[r2SCAN+rVV10//rev-vdW-DF2] dissociation step H₂(a) → 2 H(a) over Mo(110) with an adlayer of 1.1 C₆H₆ per nm², in-plane cell area 1.75 nm² (remark: not checked against measurements): ΔE_rxn (species adsorbed separately) = -1.18 eV
[RPBE//rev-vdW-DF2] Langmuir–Hinshelwood step cyclo[C(C(CH₂)(CH₃))CHCHC(CH₃)CHCH](a) + O(a) → cyclo[C(C(CH)(CH₃))CHCHC(CH₃)CHCH](a) + OH(a) over Ru(101̄1) (remark: not checked against measurements): ΔE_rxn (species adsorbed separately) = 0.40 eV